First-principles data

| Crystal | Symmetry | Method | Result |
|---|---|---|---|
| Au2TeS | Cm | r2SCAN+rVV10 | electrons per atom (filled shells, S 3p) 4.6; band centre from the Fermi level (filled shells, S 3p) -3.56 eV |
| Ba2SrCaCu | P4/mmm | r²SCAN | interband ε2 (3 eV) 4.9; interband ε2 (5 eV) 1.9 |